Calculated properties

When SrBi2ZrO6 [R3, rhombohedral] (pressure: 2 GPa) is calculated with DFT (r2SCAN) (remark: without LO-TO splitting), the ω_max(Γ) is 626 cm⁻¹.